DFT results

Calculations on Mg3RuPd2Pb3 [P-62m, #189] with HSE (remark: doubtful: it includes the strain energy of another functional's geometry) yield a ΔEf of -0.32 eV/atom. Calculations on ordered Al0.625Ga0.375N [C222, #21] (uniaxial strain ∥ [100]: -0.75%) with TASK (remark: doubtful) yield a hole conductivity effective mass (directional harmonic mean) of 0.575 m₀.